According to r²SCAN, N on O's site near the interface of amorphous Al2O3 on amorphous InGaZn4O7 (2.3 Å into the amorphous Al2O3 from interface 1, at a site bonded to 4 Al) (remark: one site in one model; the glass itself may hold the carrier; includes a wider rearrangement of the stack; not converged with the cell's size; the same calculation in HSE06 missed its lab check) has a transition level above valence band of amorphous InGaZn4O7 (+4/0) of 0.89 eV.